Computed values

Na1 P2 S6 Sc1 (Fdd2) was studied in r²SCAN, where its Na RMS displacement per axis at 0 K equals 0.081 Å, its Sc RMS displacement per axis at 0 K equals 0.051 Å, its P RMS displacement per axis at 0 K equals 0.050 Å and its S RMS displacement per axis at 0 K equals 0.060 Å.